m-ZrO$_2$, H-Al pair (H$_{i}$–Al$_{Zr}$), charge +1, spin 1/2, about C1 symmetry, nucleus: Zr with 7 O at 2.02 to 2.33 Å, 2.14 Å from the atom with the most spin by HSE06 (remark: a lower, rearranged state exists; the isotropic part lacks core polarization) → axial ⁹¹Zr hyperfine coupling b (A∥ = a + 2b) -0.55 MHz
amorphous Al2O3 between TaN(001) electrodes with 4.8 more O per nm², added C atom (bonded to 1 Ta at 1.82 Å and 2 Al at 1.94 to 2.10 Å; 2.1 Å into the amorphous Al2O3 from the electrode's outer plane) at C on O's site (2.1 Å into the amorphous Al2O3 from the electrode's outer plane) in a stack by LAK ΔSCF on r2SCAN geometries (remark: atoms' shifts narrowly missed their lab check; one small model of the interface; the stack has a lower, rebuilt form; the oxide's binding energies are probably too high) → core-level C 1s binding energy (from the Fermi level, calibrated to one measured line) 280.72 eV
ordered Mg$_{0.25}$Zn$_{0.75}$Se (P$\bar{4}$3m), Se-site As (As$_{Se}$), atomically ordered alloy by r2SCAN (remark: this charge state isn't settled) → distance from the As atom to its nearest neighbour, Zn (charge +1) 2.41 Å, displacement of the As atom from the lattice site (charge +1) 0.74 Å
SiC (P63mc), interstitial N at the C core of the basal 90° Shockley partial, 4H polytype, Burgers vector 1/3⟨1-100⟩, line along ⟨11-20⟩, glide plane (0001), core structure: glide set, with the single-period reconstruction, one defect per 12.3 Å of line by HSE06 on r2SCAN geometries (remark: not checked against measurements) → most stable charge state (at the core, Fermi level at mid-gap) 1 e, most stable charge state (in the bulk, Fermi level at mid-gap) 0.00 e, transition level above the bulk valence band (+1/0, at the core) 1.96 eV, transition level above the bulk valence band (0/-1, at the core) 2.57 eV, transition level above the bulk valence band (+3/+1, in the bulk) 0.67 eV, transition level above the bulk valence band (+1/0, in the bulk) 0.96 eV
TiC (Fm$\bar{3}$m), Ti-site Sn (Sn$_{Ti}$) by PBEsol on r2SCAN geometries (remark: not checked against measurements) → solution energy (against bulk Sn and bulk Ti) 6.59 eV
(0001)-oriented beta-Si$_3$N$_4$ with surface concentrations of 6.0 NH$_2$/nm2 and 6.0 NH/nm2, reaction N-Al(NH2)(OiPr)* + NH3 → N-Al(NH2)2* + iPrOH (co-reactant's ligand exchange; following N-H* + AlMe2(OiPr) → N-AlMe(OiPr)* + CH4 and then N-AlMe(OiPr)* + NH3 → N-Al(NH2)(OiPr)* + CH4; the grafted Al is bonded to one N and two NH2 of the surface), in-plane supercell area of 1.50 nm² by rev-vdW-DF2//r2SCAN+rVV10 (remark: not checked against measurements) → reaction energy (from the separated reactants to the separated products) 0.96 eV, reaction energy (from the separated reactants to the separated products, at the best site found) 0.77 eV, reaction energy (from the separated reactants to the adsorbed products, before desorption) 0.20 eV, desorption energy of the gaseous product 0.76 eV
bilayer of GaSe-type GaInSe2 (Se-In-Ga-Se from the bottom) on ZrSe2 with its upper layer shifted 5/6 of the cell's long diagonal from AbC CbbC stacking, bottom-up site labels, anion sites upper case, layers lattice-matched by strain, AbC AccA located at 1/3 by r2SCAN+rVV10 (remark: not checked against measurements) → energy relative to AbC AccA stacking 50.21 meV per unit cell, interlayer spacing between the facing atomic planes 3.507 Å, electrostatic potential step (vacuum above minus below) 345.1 mV
H-saturated Si(100)-2×1 (two H per dimer, one on each Si), band of the skeletal bend at C bonded to three C and Ru (mixed with the skeletal bend at Ru bonded to five C and two Si; the lower in wavenumber of 2 such; one mode per cell) at the reacting site after the step Si-H* + Ru(EtCp)(dmpd) → Si-Ru(EtCp)* + Hdmpd (dmpd = 2,4-dimethylpentadienyl), in-plane cell area of 1.2 nm² by rev-vdW-DF2 (remark: the product may have lower forms) → harmonic wavenumber 428 cm-1
TiSi (Pnma), one extra Ti atom, Si-site kick-out, with the displaced Si kept in the cell by r2SCAN + defect scattering theory (remark: not checked against measurements; only the initial slope, as a whole at.% may add far less; less reliable, as a host atom has left its site; it's magnetic in only some functionals) → residual resistivity in the dilute limit (averaged over directions) 106 μΩ cm per at.%, residual resistivity in the dilute limit (along a) 109 μΩ cm per at.%, residual resistivity in the dilute limit (along b) 106 μΩ cm per at.%, residual resistivity in the dilute limit (along c) 104 μΩ cm per at.%
clean β-Ga$_2$O$_3$(010) surface, reaction Ga* + 3 HCl(g) + 2 PEt3(g) → Ga vacancy holding 3 H + GaCl3(PEt3)2(g) at a top Ga atom (originally bonded to 3 O), surface area of 1.37 nm² per cell by r2SCAN+rVV10 (remark: not checked against measurements; the surface is metastable, as it has a lower form) → overall reaction energy per atom removed -6.38 eV
HfO2/SiO2 on Si(001), O atom (bonded to 3 Hf at 2.01 to 2.21 Å; 0.3 Å from the defect's centre; 3.2 Å into the amorphous HfO2 from the SiO2/HfO2 interface nearest the channel's upper face) at an O vacancy (charge +2; 3.5 Å into the amorphous HfO2 from the SiO2/HfO2 interface nearest the channel's upper face) in a stack by HSE06 ΔSCF (remark: atoms' shifts narrowly missed their lab check; one small model of the interface; atoms move off their sites; the defect has rebonded away from its first site; a final state kept from drawing electrons into an empty level) → core-level O 1s binding-energy shift (relative to the same atom without the defect) 1.01 eV
HfF$_4$(100) surface, ligand transfer F* + AlCl(CH3)2 → CH3* + AlFCl(CH3), which hands CH3 to a top Hf atom (originally bonded to 6 F; already with 2 CH3 in place of as many F), surface area of 1.52 nm² per cell by transition-state theory on rev-vdW-DF2//r2SCAN+rVV10 (remark: r2SCAN+rVV10 missed its lab check on barriers; a lower path may exist; the barrier may be largely the molecule's release from another site; the products lie above the transition state) → log10 of the rate of crossing the barrier in s⁻¹ (from the gas at 1 Torr, per free site, 250 °C) -10.3, log10 of the rate of crossing the barrier in s⁻¹ (from the gas at 1 Torr, per free site, 350 °C) -8.9, log10 of the rate constant of crossing the barrier in s⁻¹ (from the adsorbed state, 150 °C) -13.0, log10 of the rate constant of crossing the barrier in s⁻¹ (from the adsorbed state, 250 °C) -8.3, log10 of the rate constant of crossing the barrier in s⁻¹ (from the adsorbed state, 350 °C) -5.1